First-principles data

Calculations on the Mg_In defect in ordered InSb₀.₅As₀.₅ (space group No. 115) (on 1 of 16 sublattice sites) with r2SCAN+SOC (remark: doubtful: it includes the strain energy of another functional's geometry) yield a substitution energy of -0.09 eV.
As measured, SnSe2 (P-3m1) has an electron affinity of 5.18 eV (n-type). With TPSS, we obtain for an ultrathin sheet of CdI2-type SnSe₂ (thickness of 4 layers) an electron affinity of 5.30 eV.
Calculations on a neutral Cd vacancy in ZnCdTe2 (space group I-42d) (32-atom cell, from the pure elements) with PBEsol (remark: doubtful) yield a defect formation energy of 2.28 eV.
Experimentally, bulk CeO2 (Fm-3m) has a band gap of 3.2 eV (approximate value). Calculations on the (100) face of CeO₂ (space group No. 141) (film thickness 8.5 Å) with revPBE+D3(BJ) yield a calculated band gap of 1.45 eV.
Calculations on the neutral V_N defect (site 1 of 4) in InSc₅N₆ (space group No. 65) (simulation box of 24 atoms) with PBEsol yield a calculated gap between filled and empty levels of 0.000 eV.
Calculations on the (001) face of NaO₃Cl (space group No. 11) (film thickness 6.2 Å) with vdW-DF-C09 yield a surface energy of 0.34 J/m2.
Calculations on Rb2H4ZnCdO2I6 (space group P1) with PBEsol yield a density of 4.086 g/cm³, a mean distance to the nearest neighbour of 2.045 Å, a lattice constant a of 7.419 Å, a lattice constant b of 7.469 Å, a lattice constant c of 8.420 Å and a mean distance from Cd to its 4 nearest neighbours of 2.789 Å.
With r2SCAN+D3(BJ), we obtain for HfSnSe4 (space group P2/m) a density of states within about 0.2 eV of the Fermi level of 0.158 states/eV per atom.
Calculations on the (11-20) face of BiNaS₂ (space group No. 166) (film thickness 8.0 Å) with r2SCAN yield an electron affinity of 2.80 eV.
With PW91, we obtain for an ultrathin sheet of HfSeTe (space group No. 156) (thickness of 5 layers) a calculated band gap of 0.00 eV.
Calculations on the Br_S defect in 1T-TaS₂ (on 1 of 18 sublattice sites) with PBE+D3(BJ) yield a substitution energy of -0.08 eV.
With LAK, we obtain for Au substituting for Mg (site 3 of 3) in Mg2ZnO3 (space group P-6m2) (1 in 16) (remark: doubtful) a calculated widest gap near the Fermi level of 1.023 eV.
Calculations on FeNiSn2 (space group P6/mmm) with PBE yield a density of 8.133 g/cm³, a mean distance to the nearest neighbour of 2.654 Å, a lattice constant a of 5.315 Å, a lattice constant c of 8.810 Å and a mean distance from Ni to its 10 nearest neighbours of 2.655 Å.
With PBEsol, we obtain for ordered NaBr₀.₇₅Cl₀.₂₅ (space group No. 221) a mean electronic relative permittivity of 2.841, a long-wavelength refractive index (mean over directions) of 1.685 and a birefringence (extraordinary less ordinary index) of 0.000.
Calculations on the neutral V_S defect (site 1 of 6) in NbTaPdS₆ (space group No. 8) (27-atom supercell, elemental reference states) with PBE (remark: doubtful: it includes the strain energy of another functional's geometry) yield a defect formation energy of 2.33 eV.
With PET-MAD-S 1.6 (machine-learned potential), we obtain for SnVNb₂ (space group No. 40) a transverse speed of sound in a polycrystal of 2.437 km/s and an elastic Debye temperature of 313.8 K.
When undoped SiC (21R, R3m) is measured, the band gap is 2.85 eV (4.2 K). Calculations on the Al_Si defect (site 5 of 7) in 21R-SiC (dopant: Al, 14.3%) with PBE yield a calculated widest gap near the Fermi level of 0.967 eV and a calculated gap between filled and empty levels of 0.000 eV.
Calculations on the Zn_Pt defect (site 1 of 2) in Ni₅Pt₄Fe₃ (space group No. 47) (dopant: Zn, 25%) with LDA yield a density of states within about 0.4 eV of the Fermi level of 0.980 states/eV per atom, a spin polarisation near the Fermi level of -54.66 %, a net spin moment of the cell of 12.67 μB and a largest spin moment on one atom of 3.031 μB.
With SevenNet-0 (machine-learned potential), we obtain for L10 PtPd a shear modulus (Hill average) of 46.32 GPa, a Young's modulus (Hill average) of 128.2 GPa, an energy of mixing from Pd and Pt in the Fm-3m structure of -32.63 meV/atom, a Poisson's ratio (Hill average) of 0.384, a longitudinal speed of sound in a polycrystal of 3.913 km/s and a transverse speed of sound in a polycrystal of 1.697 km/s.
When NaBr (Fm-3m) is measured, the surface energy is 0.178 J/m² ((001) face, extrapolated to 0 K, cleavage or contact angle). With LDA, we obtain for the (110) face of rock salt NaBr (film thickness 6.3 Å) a surface energy of 0.39 J/m2.
With LDA (VWN), we obtain for CsRbAgSbCl6 (space group F-43m) (remark: doubtful: it includes the strain energy of another functional's geometry) an energy of mixing from Cs2AgSbCl6 and Rb2AgSbCl6 in the Fm-3m structure of 0.266 meV/atom.
With r2SCAN+rVV10, we obtain for ordered HfS₁.₅Se₀.₅ (space group No. 8) (remark: doubtful: it includes the strain energy of another functional's geometry) an energy of formation of -1.80 eV/atom.
With PBEsol, we obtain for NbTaO₅ (space group No. 10) a volume of 13.8 Å³/atom.
With SevenNet-0 (machine-learned potential), we obtain for Ni₂O₃ (space group No. 167) an elastic constant C44 of 22.92 GPa, a Poisson's ratio (Hill average) of 0.400, a longitudinal speed of sound in a polycrystal of 5.433 km/s, a transverse speed of sound in a polycrystal of 2.219 km/s and an elastic Debye temperature of 352.6 K.